{"compound": "PtPdTe₃S", "space_group": "P3m1, trigonal", "method": "BEEF-vdW", "N(E) within ~0.2 eV of E_F [states/eV per atom]": 0.532}
{"compound": "NiAg₅", "space_group": "Cmmm, orthorhombic", "system": "+0.75% biaxial strain parallel to (001)", "method": "EAM (force field)", "frequency of the lowest Γ-point optical mode (negative values denote imaginary frequencies) [cm-1]": 91.29}
{"compound": "Rb2TlI3", "space_group": "Immm", "system": "-0.75% biaxial strain in the (001) plane", "method": "PBEsol", "E(ε) − E(0) [meV atom⁻¹]": 0.378, "half-trace of the in-plane stress tensor (compression negative) [GPa]": -0.169}
{"compound": "Cd₂Sn₃O₈", "space_group": "C2/m, monoclinic", "system": "pressure: 4.5 GPa", "method": "vdW-DF2", "calculated energy band gap [eV]": 0.76}